Simulation summary

GGA-PBEsol run on HfZr3N2 (P-3m1), Ca in dilute solid solution finished: solution energy of Ca on the Hf site = 1.53 eV, Hf-site substitutional solution enthalpy of Ca at solute saturation = 1.53 eV, volume change per Ca atom substituting for Hf = 5.3 Å3